r2SCAN gives Na₅Au₃ (I4/mcm) a volume of 23.1 Å³/atom.
r²SCAN+rVV10 gives CsRbO (F4̄3m) a volume of 27.4 Å³/atom.